Calculations on an As dangling-bond centre with one As, one Ga and one In neighbour near the interface of Al2O3 and As-terminated In0.5Ga0.5As(001) (1.4 Å into the In0.5Ga0.5As from interface 2, the lower As-terminated (001) face of In0.5Ga0.5As against Al2O3, total charge 0, reaction: among the atoms of As-Cl + H2O, a step that breaks As-Cl, Al-O, Al-O and O-H and forms As-O, O-H, O-Al, Al-Cl and Al-O) with HISS (remark: one path at one site in one model; an end point may not be fully relaxed; the path dips below its start; not checked against measurements) yield an energy of reaction (final minus initial state) of 1.37 eV.

With HSE, we obtain for a Ga dangling bond (backed by three N) near the interface of SiO2 on the polar faces of GaN (0.7 Å into the GaN from interface 1, the Ga face, (0001), of GaN against SiO2, total charge 0, reaction: among the atoms of Ga-H + HF, a step that breaks Ga-O and F-H and forms Ga-F and H-H) (remark: one path at one site in one model; the H2 is bound to the site; an end point may not be fully relaxed; the path dips below its end; not checked against measurements) an energy of reaction (final minus initial state) of -0.57 eV.